{"compound": "Au2ZrY", "space_group": "Fm-3m", "method": "DFT (PBEsol)", "theoretical band gap [eV]": 0.0}
{"compound": "LuSbO4", "space_group": "P2/c", "method": "DD-r2SCANH with spin-orbit coupling", "theoretical band gap [eV]": 5.5}
{"compound": "NaVO4H2", "space_group": "Fdd2", "method": "r2SCAN meta-GGA", "theoretical band gap [eV]": 3.9}
{"compound": "Ga2KI3Br4", "space_group": "P1", "method": "evGW0", "theoretical band gap [eV]": 5.6}
{"compound": "LiSbSCl2", "space_group": "Cmcm", "method": "r2SCAN+rVV10", "theoretical band gap [eV]": 2.2}
{"compound": "InNbTi", "space_group": "I4mm", "method": "r2SCAN+rVV10", "theoretical band gap [eV]": 0.0}
{"compound": "SrPbTe2O6", "space_group": "Pm", "method": "rev-vdW-DF2", "theoretical band gap [eV]": 1.9}
{"compound": "MoV2B4", "space_group": "Immm", "method": "DFT (PBE)", "theoretical band gap [eV]": 0.0}
{"compound": "NbSnSe2", "space_group": "P63/mmc", "method": "r2SCAN+rVV10", "theoretical band gap [eV]": 0.0}
{"compound": "NaOH (sodium hydroxide)", "space_group": "P21", "method": "GW (G0W0@r2SCAN)", "theoretical band gap [eV]": 7.3}
{"compound": "AgBi2Se3Cl", "space_group": "P21/m", "method": "HSE06 with spin-orbit coupling", "theoretical band gap [eV]": 0.8}
{"compound": "PtRb2H6", "space_group": "Fm-3m", "method": "HSE06 hybrid DFT", "theoretical band gap [eV]": 5.1}
{"compound": "1T-zirconium disulfide", "space_group": "P-3m1", "method": "HSE06 hybrid DFT", "theoretical band gap [eV]": 1.7, "experiment": "band gap 1.7 eV"}
{"compound": "TiK2S2F2", "space_group": "C2/m", "method": "r2SCAN+rVV10", "theoretical band gap [eV]": 1.1}
{"compound": "Th2HgN2Se2", "space_group": "P42/nmc", "method": "HSE06 hybrid DFT", "theoretical band gap [eV]": 1.8}
{"compound": "AgMoO6As", "space_group": "Pnma", "method": "HSE06 hybrid DFT", "theoretical band gap [eV]": 3.2}